{"compound": "SnCaSe₂F", "space_group": "P4/nmm, no. 129", "method": "r2SCAN+rVV10", "E_form [eV/atom]": -1.95}
{"compound": "AlMg₁₄CuO₁₆", "space_group": "P4/mmm, no. 123", "method": "hybrid DFT (HSE06)", "calculated band gap including spin-orbit coupling [eV]": 2.36}
{"compound": "ZrMn₂Ba₃O₉", "space_group": "P6₃/mmc, no. 194", "method": "r2SCAN+U", "mean net atomic charge of Ba from Bader analysis [e]": 1.60, "mean net atomic charge of Mn from Bader analysis [e]": 1.98, "mean net atomic charge of Zr from Bader analysis [e]": 2.61, "mean net atomic charge of O from Bader analysis [e]": -1.26}
{"compound": "La3Ga5SiO14", "space_group": "P3", "method": "r2SCAN+SOC", "valence-band spin splitting [meV]": 1, "spin splitting of the conduction band [meV]": 0.00}